Computed values

the reaction TaF5* → TaF4* + F* on Al-terminated Al3Ta(110) precovered with 17.9 Ta per nm², 1.4 nm² cell | optB88-vdW//rev-vdW-DF2 (remark: the same calculation in rev-vdW-DF2 missed its lab check on clean surfaces' barriers; an adsorbed state may be short-lived; it may split as it lands) | activation energy from the adsorbed reactant: 0.15 eV
transition state of the gas-phase protolysis Mo(CH2CHCH2)Cp(CO)2 + CH3CH(CH3)OH → Mo(CH3CH(CH3)O)Cp(CO)2 + CH3CHCH2, singlet path | ωB97X-D3(BJ) | length of the breaking Mo–C bond: 2.46 Å | Mayer bond order (MBO) of the Mo–C bond being broken: 0.80 | length of the breaking H–O bond: 1.25 Å | Mayer bond order (MBO) of the H–O bond being broken: 0.37 | d(Mo–O) of the forming bond: 2.10 Å | Mayer bond index for the forming Mo-O bond: 0.44
hydroxylated monoclinic HfO2(001), with 7.6 bridging OH per nm², N atom (bonded to 2 H and N, and to Hf of the surface) of intact adsorbed N2H4, coverage 0.95 per nm² | HSE06 ΔSCF on r²SCAN+rVV10 geometries (remark: its lab check passed, but had no case like this) | BE(N 1s) relative to E_vac of the surface prior to adsorption (single-line experimental calibration): 406.37 eV
a Si dangling bond (backed by three N) with Sb in place of the Si near the interface of Si3N4 on the polar faces of GaN, 1.0 Å into the amorphous Si3N4 from interface 2, the N face, (000-1), of GaN against Si3N4 | HSE06 (remark: one site in one model; this method missed its lab check) | isotropic 121Sb hyperfine splitting constant of the atom bearing the most spin density, in the -1 charge state: 300.7 MHz
prereaction complex for the insertion TiI4(g) + SiHCl(g) → Ti(SiHClI)I3(g), singlet | r²SCAN-D4//ωB97X-D3(BJ) (remark: not checked against measurements) | H_rel (298 K, separated reactants as zero): -79.0 kJ/mol
reaction Ni(acac)2* → Ni(CH3C(O)CHC(CH2)O)(acac)* + H* on Ni/Si-terminated NiSi(111) precovered with 5.2 Cl per nm², 1.54 nm² cell, acac: acetylacetonate | harmonic transition-state theory on r²SCAN+rVV10//rev-vdW-DF2 (remark: the same calculation in rev-vdW-DF2 missed its lab check on clean surfaces' barriers; the layer rearranges into a higher form than its reference, and a lower one may exist; the search may have missed a lower arrangement of the layer; may be too fast, as any rise to the separated fragments isn't counted) | decadic logarithm of the forward rate coefficient in s⁻¹ at 200 °C: -0.5 | decadic logarithm of the forward rate coefficient in s⁻¹ at 300 °C: 1.8 | decadic logarithm of the forward rate coefficient in s⁻¹ at 400 °C: 3.4
bare TiN(100), surface Ti atom (bonded to 5 N, and to Si of the adsorbate; level with the adsorbate-free surface's top heavy atom) beside the adsorbed product of the step SiH3(NiPr2) → SiH3* + NiPr2*, coverage 0.86 per nm² | r²SCAN ΔSCF on r²SCAN+rVV10 geometries (remark: its lab check passed, but had no case like this; the product may have lower forms) | ΔE_B(Ti 2p3/2) relative to the substrate line: 0.17 eV | initial-state Ti 2p3/2 chemical shift referenced to the substrate signal: 0.17 eV | final-state relaxation term in BE(Ti 2p3/2) − BE(substrate Ti 2p3/2): 0.00 eV
reaction Ir(Me-amd)(CO)2* → Ir(CO)2* + Me-amd* on Ir(111) precovered with 7.4 O per nm², 1.61 nm² cell, Me-amd: N,N'-dimethylacetamidinate | rev-vdW-DF2 (remark: DFT didn't follow the whole path) | TS Ir···N distance (bond cleavage): 2.15 Å | transition-state imaginary-mode wavenumber with immobile slab atoms, sign dropped: 96 cm⁻¹ | Bader charge on the adsorbate in the transition state (net): 0.18 e | ΔZPE‡ (forward): -0.02 eV
gaseous FeF3, name: iron trifluoride | binary-encounter-Bethe (BEB) theory on G0W0 levels//ωB97X-D3(BJ) (remark: not checked against measurements) | total EI cross section (200 eV): 6.39 Å² | total EI cross section (500 eV): 4.39 Å² | total EI cross section (1000 eV): 2.85 Å²
amorphous oxide with a metal composition of In:Ga:Zn = 1:1:2, O atom (neighbours Ga at 1.83 Å (which has 4 O), Zn at 1.89 Å (3 O), In at 2.11 Å (5 O); 3.67 Å from the defect) at an O vacancy (charge +2; the missing O was bonded to 1 In and 2 Zn; nearest metals Zn at 2.0 Å, Zn at 2.4 Å, In at 2.7 Å, Ga at 3.1 Å and Ga at 3.5 Å), 1 eV broadening, energy scale calibrated to ZnO's measured peak | r²SCAN with half a core hole (remark: not checked against measurements; a learned potential made the glass) | X-ray absorption cross-section σ at O K-edge peak 1 of 5: 1.02 Mb | O K-edge XANES peak height (absolute cross section, 2nd of 5 peaks): 0.86 Mb | σ_abs at the 3rd of 5 O K-edge peaks: 0.71 Mb | absolute height of the 4th of 5 oxygen K-edge XAS peaks: 0.76 Mb | absolute height of the 5th of 5 oxygen K-edge XAS peaks: 0.51 Mb
pristine Cu(111), N atom (bonded to 2 H and N, and to Cu of the surface) of intact adsorbed tBuNHNH2, coverage 1.14 per nm² | r²SCAN ΔSCF on r²SCAN+rVV10 geometries (remark: its lab check passed, but had no case like this) | N 1s BE (vs. E_F, one-point calibration to experiment): 400.82 eV
hexagonal NbSi2 (P6_222), molybdenum dopant on a silicon site (Mo_Si), rich limits set by the pure elements or spontaneous vacancies, ignoring other compounds | r2SCAN (remark: not checked against measurements) | dissolution energy of Mo from bulk Mo (Nb-rich): 1.69 eV | dissolution energy of Mo from bulk Mo (Si-rich): 2.49 eV
amorphous indium zinc oxide with an atomic In:Zn ratio of 1:2, O atom (bonded to 2 In and 2 Zn; to 1 In and 3 Zn without the defect; 3.59 Å from the defect) at interstitial H (charge -1; as a hydroxyl; nearest metals Zn at 2.5 Å, Zn at 2.6 Å, Zn at 2.7 Å, Zn at 2.8 Å and Zn at 2.9 Å) | LAK on r²SCAN geometries (remark: such values missed their lab check; a learned potential made the glass; it may ionize in a larger cell; metals trap two of the electrons, and in HSE06 such forms are almost never as stable as charge +1; includes a lasting rearrangement of the glass) | NQCC C_Q for ¹⁷O: 1.33 MHz
amorphous oxide with a metal composition of In:Ga:Zn = 10:1:1, O atom (neighbours Zn at 1.94 Å (which has 5 O), In at 2.17 Å (6 O), In at 2.18 Å (6 O), In at 2.38 Å (6 O)), defect-free, quenched sample 5, 1 eV broadening, energy scale calibrated to ZnO's measured peak | r²SCAN with half a core hole (remark: not checked against measurements; a learned potential made the glass) | X-ray absorption cross-section σ at O K-edge peak 1 of 3: 0.86 Mb | O K-edge XANES peak height (absolute cross section, 2nd of 3 peaks): 1.11 Mb | σ_abs at the 3rd of 3 O K-edge peaks: 0.97 Mb
single Mn atom on suspended pristine graphene, 2% biaxial tension applied, where it lands | r²SCAN+rVV10 (remark: this method missed its lab check) | atom-to-midplane distance of the sheet: 2.03 Å
amorphous As2Se3, one HF molecule, at one cell's lowest site, centred 2.83 Å from the nearest atom of the undisturbed glass, closest contact H to Se 2.12 Å | PBE0-D3(BJ) on r²SCAN+rVV10 geometries (remark: not checked against measurements; a learned potential made the glass) | ΔE_sol (free gas → dissolved state, negative if exothermic): -0.45 eV
atomic Cl adsorbed on Si-terminated CoSi2(111) precovered with 4.0 (Cp) per nm², 1.49 nm² cell | rev-vdW-DF2 (remark: this method missed its lab check on clean surfaces; the surface itself rearranges; the layer rearranges into a lower form than its reference; the clean surface's cell may differ in width) | shift in adsorption energy vs. the clean surface (positive if weaker): -0.15 eV
bare Mo(110) surface, band of the umbrella of CH3 bonded to C (2 modes per cell) at the reacting site after the step AlMe2(OiPr) → AlMe(OiPr)* + Me*, 1.1 nm² cell | PBEsol (remark: not checked against measurements; the product may have lower forms) | IR intensity per cell with the field normal to the surface: 9.4 km/mol
bare Al(111) surface, band of the antisymmetric Mo-Cl stretch of Cl bonded to Al and Mo (mixed with the antisymmetric Al-Mo stretch of Mo bonded to four Al and four Cl; Al-Cl stretch of Cl bonded to Al and Mo; one mode per cell) at the reacting site after the step MoCl5 → MoCl4* + Cl*, 1.1 nm² cell | rev-vdW-DF2 (remark: the product may have lower forms) | d_avg of the bonds involved in the stretching mode: 2.428 Å
monoclinic ZrO2 (P2_1/c), strontium-fluorine pair (Sr_Zr–F_O), charge 0, spin 1/2, on the O site with 3 Zr at a mean 2.09 Å, about C1 symmetry, nucleus: Zr with 7 O at 2.04 to 2.31 Å, 3.94 Å from the atom with the most spin | DD-PBE0 on HSE06 geometries (remark: this charge is never the stable one) | Voronoi spin population of the atom: 0.007 electrons
solution-phase equilibrium C2H7NO + [Cd(C2H7NO)(H2O)4]²⁺ ⇌ [Cd(C2H7NO)2(H2O)2]²⁺ + 2 H2O (solvent: water), ligand, in any protonation state: ethanolamine | PBE0-D3(BJ)/SMD//B3LYP-D4 with no outer waters (remark: the same calculation in ωB97M-V/SMD missed its lab check; the method's mean absolute error on like measurements is 10.0 log units) | log10 of the association constant at 25 °C: 6.3
wurtzite Al0.67Sc0.33N(0001) capacitor with short-circuited Pt(111) electrodes, 8 cation planes thick, ordered alloy with zigzag chains of the rarer cation, fcc Pt strained to fit the film, abrupt single-domain model, with Ru in place of the metal of the electrode's first plane at its top interface, at the bottom electrode | RPBE on r²SCAN+rVV10 geometries (remark: the same calculation in r2SCAN+rVV10 missed its lab check; an electrode reconstructed; includes any change in the interface's bonding) | Δφ_Bn on switching P from pointing toward the electrode to pointing away from it: -0.40 eV
HfZrO4 (Pc), vacancy-yttrium pair (V_O–Y_Hf), polar orthorhombic phase, Hf and Zr in alternate (001) planes, charge -1, on the O site with 2 Hf at 2.12 to 2.24 Å and 2 Zr at 2.15 to 2.26 Å, atom: Y with 7 O at 2.17 to 3.03 Å, part of the defect | PBEsol ΔSCF on r²SCAN geometries (remark: such values missed their lab check, which had only other elements) | Y 3d core-level binding energy shift relative to substitutional Y on the Hf site in charge state -1: -0.25 eV
reaction Al(CH3)2Cl* → Al(CH3)Cl* + CH3* on Al/Ni-terminated NiAl(110) precovered with 3.0 (EtCp) per nm², 1.64 nm² cell | RPBE//rev-vdW-DF2 (remark: it may split as it lands; the reactant is unbound in this method, so this means little) | activation energy from the adsorbed reactant: 1.38 eV